DFT results

r²SCAN gives Ru (Fm-3m) (in shear on (111) along [-1-12], other stresses relaxed) (remark: past the first instability in r2SCAN) a distance between the Ru-Ru neighbours that the load stretches most (at 28% shear strain) of 2.979 Å.